Calculated properties

| compound | case | functional | remark | δ_M along the M–O chain axis at s = 0.06 Å [angstrom] | δ_M along the M–O chain axis at s = 0.14 Å [angstrom] | δ_M along the M–O chain axis at s = 0.22 Å [angstrom] | δ_M along the M–O chain axis at s = 0.33 Å [angstrom] | δ_M along the M–O chain axis at s = 0.44 Å [angstrom] |
|---|---|---|---|---|---|---|---|---|
| an NbOI2-type monolayer of TiOBr2 | uniform polarization reversal at fixed lattice, s is the path length over all atoms | r²SCAN+rVV10 | not checked against measurements | 0.18 | 0.15 | 0.09 | 0.02 | 0.00 |